Calculated properties

Compound & Symmetry & Case & Method & Remark & Result \\
\hline
ZnAuY2 & Fm-3m & - & PBEsol & - & formation energy -0.62 eV/atom \\
PtRb2C6N6 & P-31m & lattice fixed to that of K2PtC6N6 & r2SCAN & doubtful & hole mass (harmonic mean over directions) 3.789 m_e \\
Nb4Ti & I4/m & under an applied pressure of 1.5 GPa & PBEsol & - & volume 17.1 Å³/atom \\
SnLi2F6 & P312 & - & LDA & - & computed band gap 5.11 eV \\
CdGeZn2O4 & P2/m & - & HSE06 & doubtful: it includes the strain energy of another functional's geometry & formation energy -1.04 eV/atom \\
Zn3Si2GeP6 & C2 & - & r2SCAN & - & lattice constant a 12.15 Å; lattice constant b 5.300 Å; lattice constant c 7.613 Å; density 3.683 g/cm³; mean distance to the nearest neighbour 2.297 Å; β of the conventional cell 110.0 ° \\
Cu2Au3 & R-3m & - & HSE06 & - & volume 15.7 Å³/atom \\
Ir5Ti & F-43m & lattice fixed to that of TiCo5 & r2SCAN & - & Poisson's ratio (Hill average) 0.358; longitudinal speed of sound in a polycrystal 7.323 km/s; transverse speed of sound in a polycrystal 3.442 km/s; elastic Debye temperature 506.5 K \\
BaSiS3 & C2/m & - & r2SCAN & - & mean electron effective mass 0.74 m_e \\
CsK2Cl3 & P-3m1 & - & HSE06 & - & volume 35.5 Å³/atom \\
FeTl2Se2 & Ibam & lattice fixed to that of K2FeSe2 & PBEsol & - & largest spin moment on one atom 3.174 μB \\
Pt3FeB4 & Pmm2 & lattice fixed to that of FeNi3B4 & r2SCAN & - & computed band gap 0.00 eV \\
BiInK2I6 & R3 & - & HSE06 & - & computed band gap 1.86 eV \\
InCd2SbO6 & R3 & under uniaxial strain of +2.25% in the [0001] direction, other dimensions fixed & PBEsol & - & computed smallest direct gap 0.530 eV \\
PtVTiSe6 & Cm & - & PBEsol+DMFT & - & largest lasting moment of a d shell in the paramagnet 1.251 μB; largest instantaneous moment of a d shell 2.132 μB; mass enhancement of the quasiparticles 2.195 \\
Ta3W2Nb3 & Imm2 & - & LDA & - & density of states within about 0.2 eV of the Fermi level 1.068 states/eV per atom \\
Pd2Co7 & P-62m & - & r2SCAN & - & elastic constant C13 124.5 GPa; elastic constant C33 376.3 GPa; elastic constant C44 3.24 GPa; largest spin moment on one atom 2.037 μB; Poisson's ratio (Hill average) 0.446; longitudinal speed of sound in a polycrystal 4.924 km/s \\
Zn5Hg3S5Se3 & P3m1 & (0001) plane strained biaxially by -0.5% & PBEsol & - & computed band gap 0.00 eV \\
AlCoNbLi & F-43m & - & SG4 & - & bulk modulus 155 GPa \\
Sb2SeTe2 & R3m & - & r2SCAN+rVV10 & - & formation energy -0.18 eV/atom \\
Ti2ZrAl4O12 & R-3 & under uniaxial strain of +3% in the [11-20] direction, other dimensions fixed & r2SCAN & doubtful & hole mass (harmonic mean over directions) 1.413 m_e \\
Ga4Co2Fe & I4/mmm & - & PBEsol & doubtful & density of states within about 0.2 eV of the Fermi level 0.576 states/eV per atom \\
Zr6PdSe2 & P-62m & at 15 GPa & HSE06 & - & computed band gap 0.00 eV \\
Sn2Cd2STe3 & P4/mmm & lattice fixed to that of Pb2Sn2STe3 & r2SCAN & - & mean distance to the nearest neighbour 3.029 Å; mean distance from the Cd site to its 6 nearest neighbours 3.176 Å \\